Calculated properties

PET-OMAD-S (machine-learned potential) predicts that ordered Si$_{0.5}$Ge$_{0.5}$ in Imm2, no. 44 (+1% isotropic strain within the (010) plane) has a volume of 21.5 Å^3/atom. DFT (PBE) gives Mo$_{2}$Re in Fmmm, no. 69 (-1% isotropic strain within the (001) plane) a mean density of states in a window of roughly ±0.2 eV centred on E$_{F}$ of 0.858 states/eV per atom and a mean magnitude of the group velocity on the Fermi surface of 6.755 10⁵ m/s. DFT (PBE) predicts that ordered Hf$_{0.5}$Zr$_{0.5}$O$_{2}$ in P$\bar{4}$m2, no. 115 (-1.5% isotropic strain within the (001) plane) has a strain energy of 9.390 meV atom⁻¹ and a mean in-plane stress σ$_{∥}$ (positive = tensile) of -8.615 GPa. TPSS gives L12 MnZn$_{3}$ (remark: not the ground state) a calculated electronic band gap of 0.00 eV. LAK predicts that CuInCr$_{2}$Se$_{6}$ in R3, no. 146 (remark: doubtful: it includes the strain energy of another functional's geometry) has a formation energy from the elements of -0.41 eV per atom. DFT (PBE) gives RuNi$_{2}$Si$_{6}$ in P$\bar{3}$m1, no. 164 (+0.8% isotropic strain within the (0001) plane) a mean density of states in a window of roughly ±0.2 eV centred on E$_{F}$ of 0.258 states/eV per atom. PET-MAD-S 1.6+D3(BJ) (machine-learned potential) predicts that Ga$_{8}$Te$_{2}$Se$_{5}$S in P3m1, no. 156 has an elastic stiffness coefficient c$_{44}$ of 9.68 GPa. DFT (PBE) predicts that hexagonal perovskite rubidium nickel chloride (+2% [0001] uniaxial strain) has a net spin moment of 0.40 μB per atom.